First-principles data

At the PBEsol level, rhombohedral CoFe$_{2}$Ni$_{3}$O$_{8}$ [R-3m] (remark: doubtful: the cell and its end members may not have kept one structure) shows an energy of mixing from FeNi2O4 and FeCo2O4 in the Fd-3m structure of -105.4 meV/atom.
At the PET-OMAD-S (machine-learned potential) level, tetragonal AuIn [P4/mmm] shows a formation energy of -0.1 eV/atom. In experiments on AuIn (phase not stated), the formation enthalpy is -10.8 kcal/mol, or -0.234 eV/atom (298.15 K).
At the SevenNet-l3i5 (machine-learned potential) level, V$_{Sn}^{0}$ (site 2 of 2) in monoclinic GeN$_{8}$Si$_{3}$Sn$_{2}$ [Pm] (28-atom supercell, referenced to the pure elements) shows a formation energy of 7.2 eV.
At the PBEsol level, tetragonal O$_{4}$TaW [I4$_{1}$md] shows a volume of 11 Å³/atom.